Task: estimate the self-consistent phonons (a learned potential corrected by r2SCAN, on DFT's structure as the potential relaxed it when warm) result for orthorhombic Ba(BF4)F (Pmn21, No. 31) (temperature: 300).
Answer: minimum static SCPH frequency in the supercell at 300 K with a machine-learned potential corrected to r2SCAN 21 1/cm, static frequency of the softest cell-doubling mode at 300 K (SCPH, r2SCAN-corrected potential) 26 1/cm, static frequency of the lowest-lying zone-centre optic mode at 300 K by SCPH with an interatomic potential corrected to the r2SCAN level 21 1/cm, SCPH anharmonicity parameter σ at T = 300 K with quantum nuclear motion, using an interatomic potential corrected to the r2SCAN level 0.29, V(300 K) from SCPH with an ML potential corrected to r²SCAN 13.90 Å^3/atom and vibrational contribution to the free energy at 300 K by SCPH with an interatomic potential corrected to the r2SCAN level 31.1 meV atom⁻¹